formula & symmetry & method & computed band gap [eV] \\
\hline
TiLi₃NaS₄ & P4̄3m & DD-r2SCANH & 4.89 \\
Cd₂Ge₂AsP₃ & C2 & DFT (r2SCAN) & 0.95 \\